compound	space group	system	method	remark	result
antiferrodistortive STO	-	(101) slab, terminated by half a plane of SrO3, with Ti, SrO3 and Ti beneath	r2SCAN meta-GGA	-	mean of the two principal surface stresses (tension positive) -0.9 N/m
arsenopyrite-type RuSbTe	P21/c	O on Te's site	r2SCAN with HSE06 band edges	further charges may be stable	unpaired-electron count n_unp at a net charge of +2 0.00; unpaired-electron count n_unp at a net charge of +1 1; unpaired-electron count n_unp at a net charge of 0 0.00; unpaired-electron count n_unp at a net charge of -2 0.00
orthorhombic tantalum(V) nitride (Ta3N5)	Cmcm	Cl-on-N substitution, site (0, 0.05, 0.12), multiplicity 8, Wyckoff letter f	DD-RSH-CAM	further charges may be stable	E(+1/+2) - E_VBM 2.34 eV; E_CBM - E(+1/+2) 0.01 eV; E(0/+1) - E_VBM 2.35 eV; E_CBM - E(0/+1) 0.00 eV
alpha-V2O5	Pmmn	S on O's site, site 4e at 0.25 0.1 0.49	DD-RSH-CAM	further charges may be stable	E(+1/+4) - E_VBM 3.07 eV; E_CBM - E(+1/+4) 1.65 eV; E(0/+1) - E_VBM 3.30 eV; E_CBM - E(0/+1) 1.41 eV
tetragonal Cu2 Hg1 S4 Sn1	I-42m	(110) slab, Cu2S2-terminated, with HgSnS2 beneath	r2SCAN meta-GGA	-	electron work function 5.6 eV
cubic Ba4 O3	P-43m	(100) slab, terminated by half a plane of O, with 2 Ba beneath, from the bulk band edges	r2SCAN+rVV10	-	conduction band minimum below the vacuum level 2.3 eV
trigonal C1 Cr6 N2	P-31m	Sn at infinite dilution	r2SCAN meta-GGA	it replaces Cr	dissolution enthalpy under solute-saturated conditions 3.09 eV; change in volume on solute incorporation 10.4 Å³ per solute atom
Sr2TbAlSe5	Cmc21	Sr vacancy, site 4a at 0 0.12 0, in the growth that favours it most	r2SCAN+rVV10 with HSE06 band edges	further charges may be stable	defect formation energy E^f for a mid-gap Fermi level 1.25 eV